Within B2GP-PLYP-D3(BJ)//ωB97X-D3(BJ), gaseous YCp2(SiH3) (name: bis(cyclopentadienyl)(silyl)yttrium) (remark: not checked against measurements) is found to have a vertical ionization energy of 7.55 eV, an adiabatic ionization energy (the cation is rearranged) of 6.89 eV, a vertical electron affinity of 0.41 eV, an adiabatic electron affinity of 0.58 eV and an anion vertical detachment energy of 0.64 eV. Within ωB97M-V//ωB97X-D3(BJ), gaseous MnCp(CO)2(NH3) (name: amminedicarbonyl(cyclopentadienyl)manganese) (remark: not checked against measurements) is found to have a vertical ionization energy of 6.42 eV and an anion vertical detachment energy (the anion is in loosely held pieces) of 1.79 eV. Within CCSD(T)//ωB97X-D3(BJ), gaseous Ru(CO)3(NH3) (name: amminetricarbonylruthenium) (remark: not checked against measurements) is found to have a vertical ionization energy of 7.63 eV, an adiabatic ionization energy of 6.86 eV, a vertical electron affinity of 0.36 eV, an adiabatic electron affinity of 0.64 eV and an anion vertical detachment energy of 1.22 eV. Within CCSD(T)//ωB97X-D3(BJ), gaseous Ta(NtBu)Br (name: bromo(tert-butylimido)tantalum) (remark: not checked against measurements; a ground state's spin is unsure) is found to have a vertical ionization energy of 7.05 eV, an adiabatic ionization energy of 6.86 eV, a vertical electron affinity of 1.46 eV and an adiabatic electron affinity of 1.85 eV. gaseous Cu(acac)(C2Me2) (name: (acetylacetonato)(2-butyne)copper) was studied in r2SCAN-D4//ωB97X-D3(BJ) (remark: not checked against measurements), where its vertical ionization energy equals 7.43 eV. gaseous TaCl3(OiPr)2 (name: trichlorodiisopropoxotantalum) was studied in B2GP-PLYP-D3(BJ)//ωB97X-D3(BJ) (remark: not checked against measurements), where its vertical ionization energy equals 10.29 eV, its adiabatic ionization energy equals 9.08 eV, its vertical electron affinity equals 0.93 eV, its adiabatic electron affinity equals 1.37 eV and its anion vertical detachment energy equals 1.78 eV. Within ωB97M-V//ωB97X-D3(BJ), gaseous Cu(thd)2 (name: bis(2,2,6,6-tetramethyl-3,5-heptanedionato)copper) (remark: not checked against measurements) is found to have a vertical ionization energy of 8.05 eV, a vertical electron affinity of 0.41 eV, an adiabatic electron affinity of 1.36 eV and an anion vertical detachment energy of 2.53 eV. Within PBE0-D3(BJ)//ωB97X-D3(BJ), gaseous Mo(CO)5(SMe2) (name: pentacarbonyl(dimethyl sulfide)molybdenum) (remark: not checked against measurements) is found to have a vertical ionization energy of 7.73 eV, an adiabatic ionization energy of 7.47 eV, a vertical electron affinity of 0.32 eV, an adiabatic electron affinity (the anion is in loosely held pieces) of 0.84 eV and an anion vertical detachment energy (the anion is in loosely held pieces) of 2.37 eV. gaseous LaPhCl2 (name: dichloro(phenyl)lanthanum) was studied in r2SCAN-D4//ωB97X-D3(BJ) (remark: not checked against measurements), where its vertical ionization energy equals 8.55 eV, its adiabatic ionization energy (the cation is rearranged) equals 7.33 eV, its vertical electron affinity equals 1.10 eV, its adiabatic electron affinity (the anion is rearranged) equals 1.19 eV and its anion vertical detachment energy (the anion is rearranged) equals 1.39 eV. Within B2GP-PLYP-D3(BJ)//ωB97X-D3(BJ), gaseous SeMePh (name: methyl(phenyl)selenium) (remark: not checked against measurements) is found to have a vertical ionization energy of 7.76 eV and an adiabatic ionization energy of 7.71 eV. gaseous NbF5(SMe2) (name: (dimethyl sulfide)pentafluoroniobium) was studied in r2SCAN-D4//ωB97X-D3(BJ) (remark: not checked against measurements), where its vertical ionization energy equals 10.10 eV, its adiabatic ionization energy (the cation is in loosely held pieces) equals 8.92 eV, its vertical electron affinity equals 0.61 eV, its adiabatic electron affinity equals 1.22 eV and its anion vertical detachment energy equals 1.70 eV. gaseous Cr(CO)5(N2) (name: pentacarbonyl(dinitrogen)chromium) was studied in PBE0-D3(BJ)//ωB97X-D3(BJ), where its vertical ionization energy equals 8.25 eV. gaseous BMe2(SiMe3) (name: dimethyl(trimethylsilyl)borane) was studied in B2GP-PLYP-D3(BJ)//ωB97X-D3(BJ) (remark: not checked against measurements), where its vertical ionization energy equals 8.82 eV and its adiabatic ionization energy equals 7.86 eV. Within B2GP-PLYP-D3(BJ)//ωB97X-D3(BJ), gaseous Mn(OH)(Me-amd) (name: (N,N'-dimethylacetamidinato)(hydroxo)manganese) (remark: not checked against measurements) is found to have a vertical ionization energy of 7.73 eV, an adiabatic ionization energy of 7.30 eV, an adiabatic electron affinity of -0.11 eV and an anion vertical detachment energy of 0.15 eV. gaseous AlCl(NMe2)2 (name: chlorobis(dimethylamido)aluminium) was studied in CCSD(T)//ωB97X-D3(BJ), where its vertical ionization energy equals 8.31 eV. gaseous Y(iPr)Cl2 (name: dichloro(isopropyl)yttrium) was studied in r2SCAN-D4//ωB97X-D3(BJ) (remark: not checked against measurements), where its vertical ionization energy equals 8.21 eV, its adiabatic ionization energy equals 7.37 eV, its vertical electron affinity equals 0.94 eV, its adiabatic electron affinity equals 1.12 eV and its anion vertical detachment energy equals 1.23 eV.